DFT results

[HSE06] theta-Al2O3 (C2/m), interstitial H next to interstitial H, charge -1, spin 1/2, about C1 symmetry, nucleus: Al with 4 O at 1.76 to 1.83 Å and 1 H at 2.00 Å, 2.0 Å from the atom with the most spin (remark: this charge is never the stable one): e²qQ/h of ²⁷Al = 5.96 MHz, asymmetry parameter η = 0.60, spin-up minus spin-down electron count in the atom's Voronoi cell = 0.032 electrons, N_s↑ − N_s↓ in the atom's PAW sphere = 0.002 electrons, integrated p spin density inside the atomic PAW sphere = 0.012 electrons, d contribution to the site's PAW-sphere spin magnetisation = 0.013 electrons
[DD-PBE0 on HSE06 geometries] wurtzite AlN (P63mc), Ca on Al's site next to a vacancy of N, charge +1, spin 1/2, about Cs symmetry, nucleus: Al with 3 N at 1.82 to 1.84 Å, 3.75 Å from the atom with the most spin: e²qQ/h of ²⁷Al = 25.7 MHz, spin-up minus spin-down electron count in the atom's Voronoi cell = 0.061 electrons